Task: estimate the PBEsol result for C substituting for N in ZrMoN2 (P-6m2) (1 in 18).
Answer: average DOS within approximately ±0.4 eV of the Fermi level 0.517 states/eV per atom

Task: estimate the HSE06 result for monoclinic AlSe (C2/m).
Answer: computed widest DOS gap near the Fermi level EF 1.991 eV and computed gap between the highest occupied and lowest unoccupied levels 1.991 eV